Q: What does r2SCAN+rVV10 on r2SCAN geometries give for (10-10) cleavage through a layer of substitutional P on N sites in GaN (space group #186) (WZ phase, P coverage of the plane 1.51 nm⁻² = 1 per 4 primitive surface cells, cell charge q = 0, interlayer distance at the cut 1.84 Å, both surfaces Ga–N terminated) (remark: not checked against measurements)?
A: The change in unrelaxed cleavage energy per P atom with respect to the pristine crystal is -1.22 eV, the rigid-block cohesive strength estimated at the separation of maximum traction in r2SCAN is 36.5 GPa and the relative change in cohesive strength vs. the pure crystal (estimated at the r2SCAN peak-stress separation) is -5.4 %.